Crystal	Space group	System	Functional	Remark	Result
Ir₄Zn₅	I4/mmm	-	HSEsol	-	calculated band gap 0.00 eV
Ba2CuO3	Immm	Zn substituting for Cu, 1 in 5	AM05	doubtful: it includes the strain energy of another functional's geometry	substitution energy -0.89 eV
Ga2AlB2As5	Cm	(010) surface, 3.7 Å film	DFT (PBEsol)	-	electron affinity 4.15 eV
Ga₃Al₅P₄As₄	R3m	neutral vacancy on the P sublattice (site 3 of 4), 48 atoms per supercell	r2SCAN meta-GGA	-	mean outward shift of the defect site's first shell of neighbours -0.129 Å; largest shift of a host atom 0.564 Å
SrMn₂F₆(010) surface	C2/m	4.1 Å thin film	CHGNet 0.3.0 (machine-learned potential)	not the ground state	surface energy 0.29 J/m²
Ta7Se12	C2/m	Br substituting for Se (site 2 of 4), 1 in 24	rVV10	-	substitution energy 0.49 eV
VSnO₄(100) surface	I4₁md	9.8 Å thin film	BEEF-vdW	-	density of states within about 0.2 eV of the Fermi level 0.224 states/eV per atom; spin polarisation near the Fermi level 91.64 %; largest spin moment on one atom 1.565 μB
ZrCoCu₂	I4/mmm	-	DFT (PBEsol)	-	bulk modulus 168 GPa